Compound & Symmetry & Functional & E$_{surf}$ [J/m^2] \\
\hline
tetragonal trifluorosulfonium tetrafluoroborate(001) & P-4 & r2SCAN+rVV10 & 0.07 \\